First-principles data

With GGA-PBEsol, we obtain for the (11-20) facet of trigonal MgBe2P2 [P-3m1] (slab thickness = 10.9 Å) a valence band maximum below the vacuum level of 4.74 eV.
With HSE12, we obtain for a sheet of BiAs3S6 [P21/m] (1 layer) a valence band maximum below the vacuum level of 5.84 eV.
Calculations on the (001) facet of orthorhombic CdTe [Pnma] (slab thickness = 7.7 Å) with TPSS (remark: doubtful: the cells may differ in a second way, such as a distortion that only some of them made, so their differences needn't come from the stated change) yield a valence band maximum below the vacuum level of 5.53 eV. In experiments on CdTe (F-43m), the ionisation energy is 5.78 eV.
Calculations on the (110) surface of Hg2SeTe [I-42d] (4.5 Å film) with HSE yield a valence band maximum below the vacuum level of 5.64 eV.